Computed values

Si (#227), germanium interstitial at the 90° Shockley partial, Burgers vector 1/6⟨112⟩, line along ⟨110⟩, glide plane (111), core structure: glide set, with the single-period reconstruction, one defect per 15.4 Å of line by HSE06 on r2SCAN geometries (remark: not checked against measurements) → most stable charge state (at the core, Fermi level at mid-gap) 0.00 e, most stable charge state (in the bulk, Fermi level at mid-gap) 2 e, transition level above the bulk valence band (0/-1, at the core) 0.82 eV, transition level above the bulk valence band (+2/0, in the bulk) 0.63 eV
5-atom Fe cluster supported on α-cristobalite SiO2(101) with a single-silanol density of 4.9 nm⁻², most stable structure that is 3D or stands on the surface by r2SCAN+rVV10 → shortest Fe-Fe distance within the cluster 2.32 Å, shortest distance to a surface O atom 2.09 Å, net Bader charge on the cluster 0.21 e, net Hirshfeld spin moment on the cluster 15.9 μB, adhesion energy against the free cluster frozen in this shape (positive if bound) 1.51 eV
attack by the O atom of aqueous NH2OH on In2O3 (modeled by the In(OH)2(H2O)-OIn(OH)2(H2O) cluster) with rupture of the In–O bond, 3 added explicit waters, c(etchant) = 1 mol/L, via initial addition of the new group to the metal by r2SCAN-D4/SMD//B3LYP-D4 (remark: this method missed its lab check; the metal has fewer neighbors than in many solids, so may react far more easily than its film; the metal may hold too few waters; ωB97M-V's barriers on metals are below measured ones; forms with a further bridge, which can be much lower, were left out) → Gibbs energy barrier at 25 °C (largest rise from the reactants or any minimum reached first) 47.3 kJ/mol
clean (-111) facet of m-HfO2, band of the antisymmetric C-H stretch of CH3 bonded to N (the 3rd highest in wavenumber of 3 such; 2 modes per cell) at the reacting site after the step SiMe2(NMe2)2 → SiMe2(NMe2)* + NMe2*, in-plane cell area of 1.3 nm² by r2SCAN+rVV10 (remark: such values missed their lab check in r2SCAN+rVV10; the product may have lower forms) → harmonic wavenumber (intensity-weighted mean) 2922 cm-1, anharmonic wavenumber (Morse estimate) 2783 cm-1, harmonic wavenumber with D in place of H 2162 cm-1
Zn at the (20-21)[1-210] symmetric tilt grain boundary in hcp Ru, substituting for Ru, 4.18 solute atoms per nm² by r2SCAN + Landauer transport (remark: this method missed its lab check on pure metals' clean boundaries; may not be converged) → specific resistance added to the clean boundary's 0.229 fΩ m², specific resistance 0.695 fΩ m², mean electron reflection probability 51.1 %, Landauer conductance per area 0.7348 ×10¹⁵ S/m²
GaAs (#216), ordered alloy with Te substituting for 1 of 8 As atoms, neutral Ga8As7Te supercell, space group F-43m, uniaxial tension along [111], all other stress components relaxed by r²SCAN → true tensile stress (at 15% tensile strain) 10.2 GPa, true tensile stress (at 16.2% tensile strain) 10.1 GPa, true tensile stress (at 17.5% tensile strain) 9.64 GPa
non-crystalline In–Ga–Zn oxide with [In]:[Ga]:[Zn] = 10:1:1, O atom (neighbours In at 2.13 Å (which has 5 O), In at 2.14 Å (5 O), In at 2.29 Å (5 O), In at 2.29 Å (5 O); 2.79 Å from the defect) at an O vacancy (charge +2; the missing O was bonded to 3 In and 1 Zn; nearest metals In at 2.0 Å, Zn at 2.2 Å, In at 2.2 Å, In at 2.9 Å and Zn at 3.1 Å) by r2SCAN with half a core hole (remark: such values missed their lab check; a learned potential made the glass; includes a lasting rearrangement of the glass) → shift of the onset of the O K-edge absorption (relative to the same atom without the defect) 0.28 eV, shift of the centroid of the O K-edge absorption (relative to the same atom without the defect) -0.13 eV
SiCl4(ads) → SiCl3(ads) + Cl(ads) on Si-terminated CoSi2(111), CH2CHCH2-precovered at 6.3 nm⁻², in-plane cell area 1.12 nm² by harmonic transition-state theory on rev-vdW-DF2 (remark: this method missed its lab check on clean surfaces' barriers; the barrier may be too high, as the path starts above the reactants' lowest state; the surface itself rearranges; the layer rearranges into a higher form than its reference, and a lower one may exist; the search may have missed a lower arrangement of the layer; the barrier may be too low, as DFT didn't follow the whole path; may be too fast, as any rise to the separated fragments isn't counted) → log10 of the reaction probability per collision from the gas (300 °C, if the layer doesn't block it) -20.4
attack of HF(aq) that breaks the Si–N bond of SiF3-NHSiH3 (a cluster representing silicon nitride), no explicit water beyond the model, etchant concentration 1 mol·L⁻¹, associative mechanism by ωB97M-V/SMD//B3LYP-D4 (remark: this method missed its lab check; the change with temperature is unreliable; ωB97M-V's Si-N barriers are far below those from measured etch rates) → Gibbs energy barrier at 80 °C (largest rise from the reactants or any minimum reached first) 88.7 kJ/mol, log10 of the Eyring rate per bond in s⁻¹ (80 °C, 1 mol/L of etchant) -0.2
monoclinic ZrO2, Co_Zr defect, charge -1, spin 2, about C1 symmetry, nucleus: Zr with 7 O at 2.05 to 2.29 Å, 3.82 Å from the atom with the most spin by DD-PBE0 on HSE06 geometries → net spin on the atom (in its Voronoi cell) 0.011 electrons
CH2CO adsorbed on Al/Ru-terminated RuAl(110) by rev-vdW-DF2 (remark: this method missed its lab check on binding energies; some starts fell apart, so it may be short-lived) → harmonic free energy of adsorption at 10 Pa (200 °C) -0.78 eV, harmonic free energy of adsorption at 10 Pa (300 °C) -0.50 eV, harmonic free energy of adsorption at 10 Pa (400 °C) -0.23 eV
ZnEt2 adsorbed on fluorinated α-Al2O3(0001), with 5.1 terminal F and 5.1 bridging F per nm², coverage 0.73 per nm², reacted: split into ZnC2H5 (on F) and C2H5 (on Al), 1 Zn-C bond opened by rev-vdW-DF2//r2SCAN+rVV10 (remark: not checked against measurements; other products may be lower) → reactive adsorption energy from the gas (negative if exothermic) -1.15 eV
β-Si3N4 (10-10) surface without adsorbates, Si atom (bonded to 4 Cl) of intact adsorbed SiCl4, adsorbed at a surface density of 0.76 × 10¹⁴ per cm² by r2SCAN on r2SCAN+rVV10 geometries (remark: at best metastable, as a reacted form is lower) → Bader charge of Si (ground state) 2.88 e
gaseous TaCl3Br, name: bromotrichlorotantalum by binary-encounter-Bethe (BEB) theory on G0W0 levels//ωB97X-D3(BJ) (remark: not checked against measurements) → electron-impact ionization rate coefficient (Maxwellian electrons, kT = 2 eV) 5.8e-16 m³/s, electron-impact ionization rate coefficient (Maxwellian electrons, kT = 3 eV) 4.4e-15 m³/s, electron-impact ionization rate coefficient (Maxwellian electrons, kT = 5 eV) 2.8e-14 m³/s, electron-impact ionization rate coefficient (Maxwellian electrons, kT = 10 eV) 1.4e-13 m³/s
Ag_4 on clean rutile TiO2(110), lowest-energy 2D structure, lying flat by r2SCAN+rVV10 (remark: depends on the slab's thickness) → shortest Ag-Ag distance within the cluster 2.65 Å, shortest distance to a surface O atom 2.29 Å, net Bader charge on the cluster 0.93 e, net Hirshfeld spin moment on the cluster 0.6 μB, adhesion energy against the free cluster frozen in this shape (positive if bound) 3.07 eV
NH3 adsorbed on Ir(211) with an F precoverage of 12.8 nm⁻², in-plane cell area 1.09 nm² by rev-vdW-DF2 (remark: this method missed its lab check on clean surfaces; the layer rearranges into a higher form than its reference, and a lower one may exist) → adsorption energy (negative if bound) -2.25 eV, change in adsorption energy from the clean surface (positive if weaker) -0.79 eV
amorphous Ga2O3, O vacancy with one H 2.1 Å away (charge 0; as H on metal; the missing O was bonded to 3 Ga; the metals nearest to the vacant site are Ga at 1.1 Å, Ga at 1.8 Å, Ga at 3.0 Å, Ga at 3.5 Å and Ga at 3.7 Å) by HSE (remark: not checked against measurements; a learned potential made the glass) → energy relative to the mean of the two neighbouring charge states (positive if this form is never stable) 1.27 eV
Ge dangling-bond defect (three Si nearest neighbors) near the interface of SiO2 with (001)-oriented relaxed Si0.75Ge0.25, 0.5 Å into the Si0.75Ge0.25 from interface 2, total charge 0, reaction: Ge-H → bare Ge + H in a nearby bond by r²SCAN (remark: one path at one site in one model; more than one step, with one saddle converged; the products have a lower arrangement; only H's modes are counted; the same calculation in HSE06 missed its lab check) → zero-point correction to the forward barrier (with hydrogen) -0.063 eV, zero-point correction to the forward barrier (with deuterium) -0.045 eV, zero-point correction to the reverse barrier (with hydrogen) -0.040 eV, zero-point correction to the reverse barrier (with deuterium) -0.029 eV, zero-point correction to the reaction energy (with hydrogen) -0.023 eV, zero-point correction to the reaction energy (with deuterium) -0.016 eV
a free-standing (111) film of 10 cation layers cut from polar orthorhombic (Pca21) Hf0.5Zr0.5O2, polar axis c, Hf and Zr in alternate planes, with 1 × (OH⁻ added on the positive face and H⁺ added on the negative face) per 45 Å² cell by r2SCAN+rVV10 (remark: not checked against measurements) → mean bond length of OH bound to 2 cations (at the polarization's positive face) 2.26 Å, mean Bader charge of OH bound to 2 cations (at the polarization's positive face) -0.69 e
regular Si atom (as a self-trapping site) near the interface of HfO2/SiO2 on Si(001) (model 2), 2.3 Å on the a-SiO2 side of interface 3, the second one between SiO2 and HfO2, site bonded to 4 O atoms by r²SCAN (remark: one site in one model; shallow levels aren't counted) → stable charge across the gap of Si 0.00 e
an extra Mo atom in amorphous SiO2 of ordinary density, built by bond switching, Fermi level at mid-gap by r²SCAN (remark: not checked against measurements; the glass is a bond-switching model) → most stable charge state 1 e
amorphous In-Zn-O with In:Zn = 1:1, O atom (bonded to 2 In and 2 Zn; 2.91 Å from the defect) at an O vacancy (charge +2; the missing O was bonded to 1 In and 2 Zn; nearest metals Zn at 2.1 Å, Zn at 2.1 Å, In at 2.5 Å, In at 3.4 Å and Zn at 3.5 Å) by r²SCAN (remark: such values missed their lab check; a learned potential made the glass) → quadrupole coupling C_Q of ¹⁷O 2.02 MHz, field-gradient asymmetry η 0.38
h-BN-like Zn0.67Mg0.33O with 4.17% Ge and 4.17% compensating vacancies on the cation sublattice, constrained to be planar, zero pressure, one Zn28Mg16Ge2O48 SQS by r2SCAN+rVV10 (remark: not checked against measurements) → lattice constant a 3.435 Å, lattice constant c 4.315 Å
reaction Rh(C2H4)2(Cp)* → Rh(C2H4)(Cp)* + C2H4* on Rh(111) precovered with 5.1 O per nm², in-plane cell area 1.57 nm² by harmonic transition-state theory on optB88-vdW//rev-vdW-DF2 (remark: the same calculation in rev-vdW-DF2 missed its lab check on clean surfaces' barriers; only an estimate, as no saddle converged; may be too fast, as any rise to the separated fragments isn't counted) → log10 of the forward rate constant in s⁻¹ (200 °C) -0.4, log10 of the forward rate constant in s⁻¹ (300 °C) 2.3, log10 of the forward rate constant in s⁻¹ (400 °C) 4.1
S-doped AlAs (F-43m, 3.4×10²⁰ cm⁻³, 1.56% of As sites substituted), periodic neutral impurities, r2SCAN lattice of the undoped host, spin-orbit coupling neglected by TASK on r2SCAN geometries (remark: not checked against measurements) → dopant scattering potential for electrons (rms matrix element times cell volume, between states 1.11 Å⁻¹ apart and 0.00 eV from the band edge) 49 eV Å³
Re diffusing through the bulk of bcc Mo by RPBE (remark: the same calculation in r2SCAN missed its lab check) → activation energy including any defect formation 4.05 eV
aqueous cleavage of the Si-Si bond of SiH(OH)-SiH2 in the ring SiH(OH)(SiH2)5 (a cluster model of amorphous silicon) by HF, 3 added explicit waters, c(etchant) = 1 mol/L, along the associative path by PBE0-D3(BJ)/SMD//B3LYP-D4 (remark: this method missed its lab check; the change with temperature is unreliable) → log10 of the Eyring rate per bond in s⁻¹ (80 °C, 1 mol/L of etchant) -1.0
cubic TaC, Cu_Ta–V_Ta pair, minimum-energy geometry along the jump path by r²SCAN (remark: a rival form or path lies close; not checked against measurements) → relaxation volume -2.7 Å³
amorphous Ga-Zn oxide (Ga:Zn = 1:2), O atom (bonded to 1 Ga and 2 Zn; 2.92 Å from the defect) at an O vacancy holding two H (charge 0; as two H on metals; the missing O was bonded to 1 Ga and 3 Zn; nearest metals Zn at 2.0 Å, Ga at 2.2 Å, Zn at 2.3 Å, Zn at 2.3 Å and Ga at 3.3 Å) by HSE06 on r2SCAN geometries (remark: such values missed their lab check; a learned potential made the glass) → quadrupole coupling C_Q of ¹⁷O 4.56 MHz
amorphous In-Ga-O with In:Ga = 1:1, O atom (neighbours In at 2.08 Å (which has 5 O), In at 2.10 Å (6 O), In at 2.13 Å (5 O); 2.38 Å from the defect) at an O vacancy (charge +2; the missing O was bonded to 3 In and 1 Ga; nearest metals In at 2.1 Å, Ga at 2.2 Å, In at 2.3 Å, In at 2.6 Å and Ga at 3.4 Å) by r²SCAN (remark: such values missed their lab check; a learned potential made the glass) → quadrupole coupling C_Q of ¹⁷O 3.00 MHz, field-gradient asymmetry η 0.40
C (Fd-3m), Si on C's site next to interstitial C, in its lowest form at each charge by r²SCAN → relaxation volume (charge 0) 19.6 Å³, slope of the formation energy with tensile biaxial strain in the (001) plane (charge 0, minimum over orientations) -1174 meV/%, slope of the formation energy with tensile biaxial strain in the (001) plane (charge 0, maximum over orientations) -604 meV/%, slope of the formation energy with tensile strain under uniaxial stress along [110] (charge 0, minimum over orientations) -626 meV/%, slope of the formation energy with tensile strain under uniaxial stress along [110] (charge 0, maximum over orientations) -276 meV/%
gas-phase dissociation SiMe2F(NHSiMe3) → SiMeF(NHSiMe3) + CH3 by CCSD(T)//ωB97X-D3(BJ) (remark: not checked against measurements) → bond dissociation energy at 0 K 4.09 eV